{"compound": "m-HfO₂", "system": "Nᵢ-Ti_Hf complex, net spin moment: 0 μB for charge +1, 1 μB for charge 0, metastable defect configuration for charge +1", "method": "DFT-HSE06", "remark": "one charge is never the lowest (negative U); the host also self-traps holes; such energies were too low in their lab check", "vertical emission energy for radiative capture of a hole by the defect in charge state 0 [eV]": 0.50, "optical ionization energy (vertical) for hole detrapping from charge +1 [eV]": 3.05}
{"compound": "baddeleyite (ZrO₂)", "system": "Oᵢ center, total spin moment of 1 μB in the -1 charge state and 0 μB in the -2 charge state", "method": "DD-r²SCAN", "remark": "one charge is never the lowest (negative U); the host also self-traps holes; such values missed their lab check", "vertical emission energy for radiative capture of a hole by the defect in charge state -2 [eV]": 0.86, "optical ionization energy (vertical) for hole detrapping from charge -1 [eV]": 4.36}